HSE06 hybrid DFT predicts that In_Al in SnAlV6 (Pm-3, No. 200) (site fraction 1/4) has a D(E) averaged from about 0.4 eV below to about 0.4 eV above EF of 0.808 states/eV per atom.

r²SCAN+rVV10 gives Ni2Co4WMo (Cmmm, No. 65) a D(E) averaged from about 0.4 eV below to about 0.4 eV above EF of 1.078 states/eV per atom and a ΔH_mix relative to WCo2Ni (I4/mmm) and MoCo2Ni (I4/mmm) of -0.010 meV/atom.